Calculated properties

[PBEsol on HSE06 geometries] 4H-CSi [P63mc], Ga–Sc defect pair (Ga_Si–Sc_Si), 4H polytype, charge -1, spin 1/2, on the hexagonal site of Si and the quasi-cubic site of Si, about Cs symmetry, nucleus: Si with 4 C at 1.83 to 1.88 Å, 1.83 Å from the atom with the most spin, mean of 2 alike: atomic spin population (Voronoi partitioning) = 0.007 electrons
[HSE06 on r2SCAN geometries] gallium zinc oxide (amorphous, 2 Ga per 1 Zn), Zn atom (bonded to 4 O; 3.76 Å from the defect) at interstitial H (charge +1; as a hydroxyl; nearest metals Ga at 2.3 Å, Zn at 2.6 Å, Zn at 2.6 Å, Ga at 3.1 Å and Zn at 3.1 Å) (remark: such values missed their lab check; a learned potential made the glass): C_Q(⁶⁷Zn) = 18.7 MHz
[RPBE//rev-vdW-DF2] the reaction HCOOH* → CHOH* + O* on Ru(0001) precovered with 1.3 hfac per nm², 1.59 nm² cell, hfac: hexafluoroacetylacetonate: reverse activation barrier from the separately adsorbed products = 1.27 eV
[r2SCAN+rVV10] bare GaAs(110) slab, etch step *Ga + *AsH2 + HBr(g) → *Ga-Br + AsH3(g) (HBr turning AsH2 into AsH3; once the site has reacted with 2 HBr), periodic slab with a lateral area of 1.35 nm²: Ga-Br distance at the transition state (a bond that the reaction forms) = 2.82 Å, As-H distance at the transition state (a bond that the reaction forms) = 1.93 Å, bromine–hydrogen separation in the transition state for the bond that breaks = 1.65 Å, arsenic–gallium separation in the transition state for the bond that breaks = 2.51 Å, TS imaginary frequency (lower bound) = 217 cm-1
[r2SCAN+rVV10] InGaZnO4 (amorphous), one Ar atom, at one cell's bottleneck, in a ring of 3 Ga, 2 In and 5 O atoms, centred 1.79 Å from the nearest atom of the undisturbed glass, closest contact Ar to O 2.47 Å, at the transition state (remark: a learned potential made the glass; bonds of the glass change; a lower path may be missing): highest harmonic eigenfrequency of the guest with the glass immobilised = 330 cm-1, guest harm. vib. freq. (2nd highest, glass fixed) = 240 cm-1
[r2SCAN] initially bare Ge(100), with buckled dimers (p(2×2)), then modified (added HCl: 3.1 per nm²), recoil ejection of H from the surface, kick along the outward normal to the H atom, which has 1 H-Ge bond to the surface and lies 0.52 Å below the highest atom, 1.28 nm² cell at 0 K (remark: Bader's method divides the host's own bonds unreliably): mean Bader charge on the bonded Ge neighbors before the kick = 0.31 e
[LDA] polar orthorhombic HfO2 (space group 29) with a cation-site Ti fraction of 6.25%, -2% biaxially strained (111) film, disorder represented by a single Hf30Ti2O64 SQS, concerted polarization flip along the tetragonal pathway (remark: not checked against measurements): energy of the switched state relative to the initial state, with the dopant sites unchanged = -1.3 meV per formula unit, spontaneous polarisation along c, taken as half the switched charge = 61.6 μC cm⁻²
[r2SCAN] amorphous In-Zn oxide (In:Zn = 1:5), O atom (neighbours Zn at 1.98 Å (which has 4 O), Zn at 2.05 Å (4 O), Zn at 2.05 Å (4 O), In at 2.22 Å (5 O); 2.46 Å from the defect) at an O vacancy (charge +2; the missing O was bonded to 1 In and 3 Zn; nearest metals Zn at 2.2 Å, In at 2.3 Å, Zn at 2.3 Å, Zn at 2.5 Å and Zn at 3.3 Å) (remark: not checked against measurements; a learned potential made the glass; without the cell's charged background, about 0.2 eV higher per unit of positive charge; with the core hole its sign may differ): initial-state O 1s core-level binding energy shift relative to the O average in the defect-free film = 0.49 eV, defect-induced initial-state shift in the O 1s binding energy of the same atom = 0.60 eV